Relaxed structures from a DFT study of a single Ag adatom on hydroxylated α-Al2O3(0001), with 15.3 bridging OH per nm²

They can include metastable forms and reference structures, such as a clean host or a free molecule. Learned potentials proposed many of the starting structures, and made any amorphous part.

A clean slab (Al49H21O84), relaxed in r2SCAN+rVV10 with the first 35 atoms held:
154
Lattice="12.5758 0 0 -6.2879 10.891 0 0 0 23" pbc="T T F"
Al 0.001 0 2
Al 8.085 1.556 2
Al 3.594 3.112 2
Al -0.897 4.668 2
Al 7.187 6.224 2
Al 2.696 7.78 2
Al -1.796 9.335 2
O 11.002 0.59 2.137
O 1.299 1.069 2.137
O 3.871 1.453 2.137
O 6.511 2.146 2.137
O 9.383 2.625 2.137
O -0.621 3.009 2.137
O 2.019 3.702 2.137
O 4.892 4.181 2.137
O 7.464 4.565 2.137
O -2.472 5.258 2.137
O 0.401 5.737 2.137
O 2.972 6.121 2.137
O 5.612 6.814 2.137
O -4.091 7.293 2.137
O -1.519 7.677 2.137
O 1.121 8.369 2.137
O 3.994 8.848 2.137
O 6.565 9.233 2.137
O -3.37 9.925 2.137
O -0.498 10.404 2.137
O 2.074 10.789 2.137
Al 5.391 1.038 3.002
Al 0.899 2.594 3.002
Al 8.984 4.149 3.002
Al 4.492 5.705 3.002
Al 0.001 7.261 3.002
Al -4.491 8.817 3.002
Al 3.594 10.373 3.002
Al 2.696 0.519 3.281
Al 10.78 2.075 3.281
Al 6.289 3.631 3.281
Al 1.797 5.187 3.281
Al -2.694 6.743 3.281
Al 5.39 8.299 3.281
Al 0.899 9.854 3.281
O 4.275 0.065 4.28
O 6.789 0.559 4.278
O 9.598 0.933 4.279
O -0.216 1.621 4.28
O 2.297 2.115 4.278
O 5.106 2.489 4.279
O 7.868 3.177 4.28
O 10.382 3.671 4.278
O 0.615 4.045 4.279
O 3.377 4.733 4.28
O 5.89 5.227 4.278
O 8.699 5.601 4.279
O -1.115 6.289 4.28
O 1.399 6.782 4.278
O 4.208 7.156 4.279
O 6.97 7.845 4.28
O -3.092 8.338 4.278
O -0.283 8.712 4.279
O 2.479 9.4 4.28
O 4.992 9.894 4.278
O -4.775 10.268 4.279
Al 8.086 1.554 5.151
Al 3.594 3.11 5.151
Al -0.897 4.666 5.151
Al 7.187 6.222 5.151
Al 2.696 7.778 5.151
Al -1.795 9.334 5.151
Al -6.287 10.89 5.151
Al 5.387 1.038 5.611
Al 0.896 2.594 5.611
Al 8.98 4.15 5.611
Al 4.489 5.706 5.611
Al -0.003 7.262 5.611
Al -4.494 8.818 5.611
Al 3.59 10.373 5.611
O 8.36 0.121 6.463
O 11.185 0.478 6.468
O 1.112 0.965 6.466
O 3.868 1.677 6.463
O 6.694 2.034 6.468
O 9.196 2.52 6.466
O -0.623 3.233 6.463
O 2.203 3.589 6.468
O 4.705 4.076 6.466
O 7.462 4.788 6.463
O -2.289 5.145 6.468
O 0.213 5.632 6.466
O 2.97 6.344 6.463
O 5.796 6.701 6.468
O 8.298 7.188 6.466
O -1.521 7.9 6.463
O 1.304 8.257 6.468
O 3.807 8.744 6.466
O 6.563 9.456 6.463
O -3.187 9.813 6.468
O -0.685 10.3 6.466
Al 2.696 0.518 7.386
Al 10.78 2.073 7.386
Al 6.289 3.629 7.386
Al 1.798 5.185 7.386
Al -2.694 6.741 7.386
Al 5.391 8.297 7.386
Al 0.899 9.853 7.386
Al 12.554 0.02 7.722
Al 8.062 1.576 7.722
Al 3.571 3.132 7.722
Al -0.921 4.688 7.722
Al 7.164 6.244 7.722
Al 2.672 7.8 7.722
Al -1.819 9.356 7.722
O 6.938 0.443 8.61
H 4.821 0.601 8.649
O 9.604 1.099 8.568
O -0.423 1.542 8.628
O 2.447 1.999 8.61
H 0.33 2.157 8.649
O 5.112 2.655 8.568
O 7.661 3.097 8.628
O -2.045 3.555 8.61
H 8.414 3.712 8.649
O 0.621 4.211 8.568
O 3.17 4.653 8.628
O 6.04 5.111 8.61
H 3.923 5.268 8.649
O 8.705 5.767 8.568
O -1.322 6.209 8.628
O 1.548 6.666 8.61
H -0.569 6.824 8.649
O 4.214 7.323 8.568
O 6.763 7.765 8.628
O -2.943 8.222 8.61
H 7.516 8.38 8.649
O -0.278 8.879 8.568
O 2.272 9.321 8.628
O 5.141 9.778 8.61
H 3.025 9.936 8.649
O -4.769 10.434 8.568
O -2.22 10.877 8.628
H 7.336 0.157 9.435
H 2.845 1.713 9.435
H -1.647 3.269 9.435
H 6.438 4.824 9.435
H 1.946 6.38 9.435
H -2.545 7.936 9.435
H 5.54 9.492 9.435
H 9.77 1.36 9.473
H 5.279 2.916 9.473
H 0.787 4.472 9.473
H 8.872 6.028 9.473
H 4.38 7.584 9.473
H -0.111 9.14 9.473
H -4.602 10.696 9.473

A clean slab (Al49H21O84), relaxed in rev-vdW-DF2 with the first 35 atoms held:
154
Lattice="12.5758 0 0 -6.2879 10.891 0 0 0 23" pbc="T T F"
Al 0.001 0 2
Al 8.085 1.556 2
Al 3.594 3.112 2
Al -0.897 4.668 2
Al 7.187 6.224 2
Al 2.696 7.78 2
Al -1.796 9.335 2
O 11.002 0.59 2.137
O 1.299 1.069 2.137
O 3.871 1.453 2.137
O 6.511 2.146 2.137
O 9.383 2.625 2.137
O -0.621 3.009 2.137
O 2.019 3.702 2.137
O 4.892 4.181 2.137
O 7.464 4.565 2.137
O -2.472 5.258 2.137
O 0.401 5.737 2.137
O 2.972 6.121 2.137
O 5.612 6.814 2.137
O -4.091 7.293 2.137
O -1.519 7.677 2.137
O 1.121 8.369 2.137
O 3.994 8.848 2.137
O 6.565 9.233 2.137
O -3.37 9.925 2.137
O -0.498 10.404 2.137
O 2.074 10.789 2.137
Al 5.391 1.038 3.002
Al 0.899 2.594 3.002
Al 8.984 4.149 3.002
Al 4.492 5.705 3.002
Al 0.001 7.261 3.002
Al -4.491 8.817 3.002
Al 3.594 10.373 3.002
Al 2.695 0.519 3.3
Al 10.78 2.075 3.3
Al 6.288 3.631 3.3
Al 1.797 5.187 3.3
Al -2.694 6.743 3.3
Al 5.39 8.298 3.3
Al 0.899 9.854 3.3
O 4.273 0.066 4.3
O 6.789 0.557 4.297
O 9.599 0.934 4.298
O -0.218 1.622 4.3
O 2.297 2.113 4.297
O 5.108 2.49 4.298
O 7.866 3.178 4.3
O 10.382 3.669 4.297
O 0.617 4.046 4.298
O 3.375 4.734 4.3
O 5.89 5.224 4.297
O 8.701 5.602 4.298
O -1.117 6.289 4.3
O 1.399 6.78 4.297
O 4.21 7.157 4.298
O 6.968 7.845 4.3
O -3.092 8.336 4.297
O -0.282 8.713 4.298
O 2.477 9.401 4.3
O 4.992 9.892 4.297
O -4.773 10.269 4.298
Al 8.086 1.554 5.178
Al 3.594 3.11 5.178
Al -0.897 4.666 5.178
Al 7.187 6.222 5.178
Al 2.696 7.778 5.178
Al -1.795 9.333 5.178
Al -6.287 10.889 5.178
Al 5.387 1.038 5.64
Al 0.895 2.594 5.64
Al 8.98 4.149 5.64
Al 4.488 5.705 5.64
Al -0.003 7.261 5.64
Al -4.494 8.817 5.64
Al 3.59 10.373 5.64
O 8.358 0.119 6.502
O 11.184 0.479 6.507
O 1.113 0.964 6.505
O 3.867 1.675 6.502
O 6.693 2.035 6.507
O 9.198 2.52 6.505
O -0.624 3.231 6.502
O 2.202 3.591 6.507
O 4.706 4.076 6.505
O 7.46 4.787 6.502
O -2.29 5.147 6.507
O 0.215 5.631 6.505
O 2.969 6.343 6.502
O 5.795 6.702 6.507
O 8.3 7.187 6.505
O -1.523 7.899 6.502
O 1.303 8.258 6.507
O 3.808 8.743 6.505
O 6.562 9.455 6.502
O -3.188 9.814 6.507
O -0.683 10.299 6.505
Al 2.696 0.517 7.434
Al 10.78 2.073 7.434
Al 6.289 3.629 7.434
Al 1.798 5.185 7.434
Al -2.694 6.741 7.434
Al 5.391 8.296 7.434
Al 0.899 9.852 7.434
Al 12.552 0.021 7.775
Al 8.061 1.577 7.775
Al 3.57 3.132 7.775
Al -0.922 4.688 7.775
Al 7.163 6.244 7.775
Al 2.671 7.8 7.775
Al -1.82 9.356 7.775
O 9.606 1.084 8.625
O 5.114 2.64 8.625
O 0.623 4.196 8.625
O 8.707 5.752 8.625
O 4.216 7.308 8.625
O -0.275 8.864 8.625
O -4.767 10.419 8.625
O 6.927 0.443 8.671
H 4.836 0.613 8.712
O -0.418 1.547 8.692
O 2.436 1.999 8.671
H 0.344 2.169 8.712
O 7.666 3.103 8.692
O 10.52 3.555 8.671
H 8.429 3.725 8.712
O 3.175 4.659 8.692
O 6.029 5.111 8.671
H 3.938 5.281 8.712
O -1.316 6.215 8.692
O 1.537 6.667 8.671
H -0.554 6.836 8.712
O 6.768 7.77 8.692
O -2.954 8.223 8.671
H 7.531 8.392 8.712
O 2.277 9.326 8.692
O 5.13 9.778 8.671
H 3.039 9.948 8.712
O -2.215 10.882 8.692
H 7.338 0.149 9.5
H 9.772 1.355 9.538
H 2.846 1.705 9.5
H 5.281 2.911 9.538
H -1.645 3.26 9.5
H 0.789 4.467 9.538
H 6.44 4.816 9.5
H 8.874 6.023 9.538
H 1.948 6.372 9.5
H 4.382 7.579 9.538
H -2.543 7.928 9.5
H -0.109 9.134 9.538
H 5.541 9.484 9.5
H -4.6 10.69 9.538

A clean slab (Al49H21O84), relaxed in PBEsol with the first 35 atoms held:
154
Lattice="12.5758 0 0 -6.2879 10.891 0 0 0 23" pbc="T T F"
Al 0.001 0 2
Al 8.085 1.556 2
Al 3.594 3.112 2
Al -0.897 4.668 2
Al 7.187 6.224 2
Al 2.696 7.78 2
Al -1.796 9.335 2
O 11.002 0.59 2.137
O 1.299 1.069 2.137
O 3.871 1.453 2.137
O 6.511 2.146 2.137
O 9.383 2.625 2.137
O -0.621 3.009 2.137
O 2.019 3.702 2.137
O 4.892 4.181 2.137
O 7.464 4.565 2.137
O -2.472 5.258 2.137
O 0.401 5.737 2.137
O 2.972 6.121 2.137
O 5.612 6.814 2.137
O -4.091 7.293 2.137
O -1.519 7.677 2.137
O 1.121 8.369 2.137
O 3.994 8.848 2.137
O 6.565 9.233 2.137
O -3.37 9.925 2.137
O -0.498 10.404 2.137
O 2.074 10.789 2.137
Al 5.391 1.038 3.002
Al 0.899 2.594 3.002
Al 8.984 4.149 3.002
Al 4.492 5.705 3.002
Al 0.001 7.261 3.002
Al -4.491 8.817 3.002
Al 3.594 10.373 3.002
Al 2.695 0.519 3.292
Al 10.78 2.075 3.292
Al 6.288 3.631 3.292
Al 1.797 5.187 3.292
Al -2.694 6.743 3.292
Al 5.39 8.298 3.292
Al 0.899 9.854 3.292
O 4.274 0.067 4.29
O 6.787 0.557 4.287
O 9.6 0.933 4.288
O -0.218 1.623 4.29
O 2.296 2.113 4.287
O 5.109 2.489 4.288
O 7.867 3.179 4.29
O 10.38 3.669 4.287
O 0.617 4.044 4.288
O 3.375 4.735 4.29
O 5.889 5.225 4.287
O 8.702 5.6 4.288
O -1.116 6.291 4.29
O 1.397 6.781 4.287
O 4.211 7.156 4.288
O 6.969 7.846 4.29
O -3.094 8.336 4.287
O -0.281 8.712 4.288
O 2.477 9.402 4.29
O 4.99 9.892 4.287
O -4.772 10.268 4.288
Al 8.086 1.554 5.164
Al 3.595 3.11 5.164
Al -0.897 4.666 5.164
Al 7.188 6.222 5.164
Al 2.696 7.778 5.164
Al -1.795 9.333 5.164
Al -6.287 10.889 5.164
Al 5.387 1.038 5.623
Al 0.895 2.594 5.623
Al 8.98 4.15 5.623
Al 4.488 5.706 5.623
Al -0.003 7.261 5.623
Al -4.494 8.817 5.623
Al 3.59 10.373 5.623
O 8.359 0.122 6.48
O 11.185 0.478 6.487
O 1.111 0.964 6.484
O 3.868 1.678 6.48
O 6.694 2.033 6.487
O 9.196 2.52 6.484
O -0.624 3.234 6.48
O 2.203 3.589 6.487
O 4.704 4.076 6.484
O 7.461 4.79 6.48
O -2.289 5.145 6.487
O 0.213 5.631 6.484
O 2.969 6.345 6.48
O 5.796 6.701 6.487
O 8.297 7.187 6.484
O -1.522 7.901 6.48
O 1.304 8.257 6.487
O 3.806 8.743 6.484
O 6.563 9.457 6.48
O -3.187 9.813 6.487
O -0.685 10.299 6.484
Al 2.695 0.518 7.406
Al 10.78 2.074 7.406
Al 6.288 3.629 7.406
Al 1.797 5.185 7.406
Al -2.694 6.741 7.406
Al 5.39 8.297 7.406
Al 0.899 9.853 7.406
Al 12.552 0.021 7.75
Al 8.06 1.577 7.75
Al 3.569 3.133 7.75
Al -0.923 4.689 7.75
Al 7.162 6.245 7.75
Al 2.671 7.801 7.75
Al -1.821 9.356 7.75
O 6.934 0.437 8.647
O 9.606 1.083 8.596
O 2.443 1.993 8.647
O 5.115 2.639 8.596
O -2.048 3.549 8.647
O 0.624 4.195 8.596
O 6.036 5.105 8.647
O 8.708 5.751 8.596
O 1.545 6.66 8.647
O 4.217 7.307 8.596
O -2.947 8.216 8.647
O -0.275 8.863 8.596
O 5.138 9.772 8.647
O -4.766 10.419 8.596
H 4.839 0.619 8.669
O -0.419 1.551 8.66
H 0.347 2.175 8.669
O 7.666 3.107 8.66
H 8.432 3.731 8.669
O 3.175 4.663 8.66
H 3.94 5.287 8.669
O -1.317 6.219 8.66
H -0.551 6.842 8.669
O 6.768 7.774 8.66
H 7.534 8.398 8.669
O 2.276 9.33 8.66
H 3.042 9.954 8.669
O -2.215 10.886 8.66
H 7.392 0.111 9.441
H 2.9 1.667 9.441
H -1.591 3.223 9.441
H 6.493 4.779 9.441
H 2.002 6.335 9.441
H -2.489 7.891 9.441
H 5.595 9.446 9.441
H 9.774 1.385 9.499
H 5.282 2.941 9.499
H 0.791 4.497 9.499
H 8.876 6.053 9.499
H 4.384 7.609 9.499
H -0.107 9.165 9.499
H -4.598 10.72 9.499
